First-principles data

At the rev-vdW-DF2 level, the band of the bend of OH bonded to Ta (mixed with the torsion of OH bonded to Ta; Ta-O stretch of OH bonded to Ta; the highest in wavenumber of 3 such; one mode per cell) at the reacting site before the step Ta-O-H* + HfCl4 → Ta-O-HfCl3* + HCl (earlier: TaCl5 binds at O-H and loses Cl as HCl, then H2O replaces the grafted group's Cl with OH, releasing HCl (four times)) on low-cristobalite SiO2(101) (single-silanol coverage: 4.9 nm⁻²) (cell area 1.6 nm²) (remark: such values missed their lab check in r2SCAN+rVV10) shows a harm. freq. of 792 cm^-1.